Within DFT (PBEsol), TaNb$_{3}$B$_{3}$C (space group Cm, No. 8) is found to have an electronic DOS in a window of about ±0.4 eV centered on the Fermi energy of 0.323 states/eV per atom, a G$_{H}$ of 184.0 GPa, a Hill-averaged Young's modulus of 456.1 GPa, a maximum zone-centre phonon frequency ω$_{max}$ of the modelled cell of 643.3 1/cm, a polycrystalline Poisson's ratio ν (Hill average) of 0.240 and an isotropic aggregate V$_{P}$ of 7.499 km s⁻¹.
LaCo$_{2}$NiCu$_{2}$ (space group Cccm, No. 66) was studied in HSE06 hybrid DFT (remark: doubtful: the average over energy may be far from the value at the Fermi level itself, and can even change the other way), where its electronic DOS in a window of about ±0.4 eV centered on the Fermi energy equals 0.295 states/eV per atom.
Sr3Ag2PdZn3Ga3 (space group Cm) was studied in DFT (PBEsol) (remark: doubtful: it relaxed to a cell whose proportions differ from the given one's by over 8%), where its electronic DOS in a window of about ±0.4 eV centered on the Fermi energy equals 0.490 states/eV per atom, its maximum zone-centre phonon frequency ω$_{max}$ of the modelled cell equals 207.9 1/cm and its energy relative to the composition-weighted average of SrPdZnGa and SrAgZnGa in their R3m forms equals 6.761 meV/atom.
W$_{3}$RuCN (space group C2, No. 5) was studied in DFT (PBEsol) (remark: doubtful: it relaxed to a cell whose proportions differ from the given one's by over 8%), where its electronic DOS in a window of about ±0.4 eV centered on the Fermi energy equals 0.570 states/eV per atom and its maximum zone-centre phonon frequency ω$_{max}$ of the modelled cell equals 795.5 1/cm.